Calculated properties

According to the study of a defect (r2SCAN+rVV10, against HSE06's band edges), an interstitial oxygen atom in ordered Mg0.75Cd0.25Te (P-43m, cubic) has a defect's formation energy in mid-gap, under the growth that favours it of 2.56 eV and an interstitial's formation energy in mid-gap, from its element of -1.52 eV.
At the the study of a defect (r2SCAN+rVV10, against HSE06's band edges, with one trapped carrier's self-interaction removed) level, a substitutional lithium impurity at the indium site in Ba4In2Se5Te2 (P4/mbm, tetragonal) shows a defect's formation energy in mid-gap, under the growth that favours it of 0.17 eV.
At the the study of a defect (r2SCAN, against HSE06's band edges) level, an interstitial magnesium atom in alpha-O8W2Zr shows a defect's formation energy in mid-gap, under the growth that favours it of 0.30 eV and an interstitial's formation energy in mid-gap, from its element of -4.08 eV.
At the the study of a defect (r2SCAN, against HSE06's band edges, with one trapped carrier's self-interaction removed) level, a substitutional magnesium impurity at the scandium site in O6ScY3 (Ia-3, cubic) shows a defect's formation energy in mid-gap, under the growth that favours it of 0.40 eV.
At the the study of a defect (r2SCAN, against HSE06's band edges, with one trapped carrier's self-interaction removed) level, a substitutional yttrium impurity at the zirconium site in O4SnZr (Cmmm, orthorhombic) shows a defect's formation energy in mid-gap, under the growth that favours it of 1.03 eV.
According to the study of a defect (r2SCAN+rVV10, against HSE06's band edges), an interstitial fluorine atom in Cu2MgSnTe4 (I-42m, tetragonal) has a defect's formation energy in mid-gap, under the growth that favours it of 1.57 eV and an interstitial's formation energy in mid-gap, from its element of -3.25 eV.
At the the study of a defect (r2SCAN, against HSE06's band edges) level, a substitutional magnesium impurity at the gallium site in CdCuGaS3 (Cm, monoclinic) shows a defect's formation energy in mid-gap, under the growth that favours it of 0.14 eV and a defect's formation energy in mid-gap on its cheapest site, under the growth that favours it of 0.14 eV.
At the the study of a defect (r2SCAN, against HSE06's band edges) level, a substitutional vanadium impurity at the scandium site in Ga5O12Sc3 (Ia-3d, cubic) shows a defect's formation energy in mid-gap, under the growth that favours it of 0.70 eV and a defect's formation energy in mid-gap on its cheapest site, under the growth that favours it of 0.70 eV.
According to the study of a defect (r2SCAN+rVV10, against HSE06's band edges), interstitial H in CaSc2Se4 (Fd-3m) has a defect's formation energy in mid-gap, under the growth that favours it of 1.14 eV and a formation energy of interstitial H⁺ at the valence-band top of -0.17 eV.
At the the study of a defect (r2SCAN+rVV10, against HSE06's band edges) level, a substitutional cadmium impurity at the indium site in AgHg2InS4 (Cm, monoclinic) shows a defect's formation energy in mid-gap, under the growth that favours it of 0.42 eV.
At the the study of a defect (r2SCAN+rVV10, against HSE06's band edges) level, Fe on Mg's site in NiAs-type MgTe (P63/mmc) shows a defect's formation energy in mid-gap, under the growth that favours it of 0.67 eV.
According to the study of a defect (r2SCAN+rVV10, against HSE06's band edges), Be on B's site in B2CS (I-42d) has a defect's formation energy in mid-gap, under the growth that favours it of 1.95 eV.
At the the study of a defect (r2SCAN, against HSE06's band edges) level, an interstitial hydrogen atom in ordered Sc0.125Ga0.875N (Cm, monoclinic) shows a defect's formation energy in mid-gap, under the growth that favours it of 0.96 eV.
According to the study of a defect (r2SCAN, against HSE06's band edges), an interstitial fluorine atom in Ruddlesden–Popper O10Sr4Ti3 has a defect's formation energy in mid-gap, under the growth that favours it of 1.12 eV and an interstitial's formation energy in mid-gap, from its element of -2.68 eV.
According to the study of a defect (r2SCAN, against HSE06's band edges, with one trapped carrier's self-interaction removed), a substitutional scandium impurity at the silicon site in α-N4Si3 has a defect's formation energy in mid-gap, under the growth that favours it of 1.71 eV.
At the the study of a defect (r2SCAN, against HSE06's band edges, with one trapped carrier's self-interaction removed) level, a substitutional zirconium impurity at the tantalum site in Li5O5Ta (C2/m, monoclinic) shows a defect's formation energy in mid-gap, under the growth that favours it of -0.15 eV.
According to the study of a defect (r2SCAN, against HSE06's band edges, with one trapped carrier's self-interaction removed), an interstitial carbon atom in B-Nb2O5 (C2/c, monoclinic) has a defect's formation energy in mid-gap, under the growth that favours it of -0.97 eV and an interstitial's formation energy in mid-gap, from its element of -0.97 eV.
According to the study of a defect (r2SCAN+rVV10, against HSE06's band edges), an interstitial sulfur atom in CuAu-ordered In0.5Ga0.5Sb has a defect's formation energy in mid-gap, under the growth that favours it of 1.92 eV and an interstitial's formation energy in mid-gap, from its element of 0.78 eV.
At the the study of a defect (r2SCAN, against HSE06's band edges) level, an interstitial nitrogen atom in AsCuIn2S2 (I-4m2, tetragonal) shows a defect's formation energy in mid-gap, under the growth that favours it of 3.54 eV and an interstitial's formation energy in mid-gap, from its element of 2.51 eV.
According to the study of a defect (r2SCAN+rVV10, against HSE06's band edges), an interstitial zinc atom in luzonite-type In0.75Ga0.25As (P-43m, cubic) has a defect's formation energy in mid-gap, under the growth that favours it of 0.98 eV and an interstitial's formation energy in mid-gap, from its element of 0.98 eV.
At the the study of a defect (r2SCAN+rVV10, against HSE06's band edges) level, interstitial Li in W(N3)6 (P-3) shows a defect's formation energy in mid-gap, under the growth that favours it of -1.14 eV and an interstitial's formation energy in mid-gap, from its element of -3.14 eV.
At the the study of a defect (r2SCAN, against HSE06's band edges, with one trapped carrier's self-interaction removed) level, interstitial Na in InTa7O19 (P-6c2) shows a defect's formation energy in mid-gap, under the growth that favours it of -1.34 eV and an interstitial's formation energy in mid-gap, from its element of -3.49 eV.
According to the study of a defect (r2SCAN, against HSE06's band edges), interstitial H in Sn4OF6 (P212121) has a defect's formation energy in mid-gap, under the growth that favours it of 1.39 eV.
At the the study of a defect (r2SCAN+rVV10, against HSE06's band edges) level, interstitial Na in MgHg4Se5 (I-4m2) shows a defect's formation energy in mid-gap, under the growth that favours it of -0.22 eV and an interstitial's formation energy in mid-gap, from its element of -2.00 eV.
According to the study of a defect (r2SCAN, against HSE06's band edges, with one trapped carrier's self-interaction removed), an interstitial lithium atom in Ag4CdGe2S7 (Cc, monoclinic) has a defect's formation energy in mid-gap, under the growth that favours it of 0.59 eV and an interstitial's formation energy in mid-gap, from its element of -1.63 eV.
At the the study of a defect (r2SCAN, against HSE06's band edges) level, Zn on Y's site in Y2Ti3O9 (Pnma) shows a defect's formation energy in mid-gap, under the growth that favours it of 0.80 eV.
At the the study of a defect (r2SCAN, against HSE06's band edges) level, a substitutional chromium impurity at the silicon site in ordered ZnSiSb0.5As1.5 (C2, monoclinic) shows a defect's formation energy in mid-gap, under the growth that favours it of 1.58 eV and a defect's formation energy in mid-gap on its cheapest site, under the growth that favours it of 1.58 eV.
According to the study of a defect (r2SCAN+rVV10, against HSE06's band edges), As on S's site in Sb16Se21S3 (P-1) has a defect's formation energy in mid-gap, under the growth that favours it of 0.46 eV.
At the the study of a defect (r2SCAN, against HSE06's band edges) level, interstitial Li in Ca3SbBO3 (P63/mmc) shows a defect's formation energy in mid-gap, under the growth that favours it of 1.09 eV and an interstitial's formation energy in mid-gap, from its element of 0.45 eV.
According to the study of a defect (r2SCAN, against HSE06's band edges, with one trapped carrier's self-interaction removed), Pr on Zr's site in Zr2TiO6 (P42/mnm) has a defect's formation energy in mid-gap, under the growth that favours it of 1.37 eV.
At the the study of a defect (r2SCAN+rVV10, against HSE06's band edges, with one trapped carrier's self-interaction removed) level, a substitutional phosphorus impurity at the selenium site in ordered MgTe0.25Se0.5S0.25 (P-4m2, tetragonal) shows a defect's formation energy in mid-gap, under the growth that favours it of 0.82 eV.
At the the study of a defect (r2SCAN+rVV10, against HSE06's band edges) level, an interstitial sodium atom in Ag2CdS4Sn (Pm, monoclinic) shows a defect's formation energy in mid-gap, under the growth that favours it of 0.15 eV and an interstitial's formation energy in mid-gap, from its element of -2.01 eV.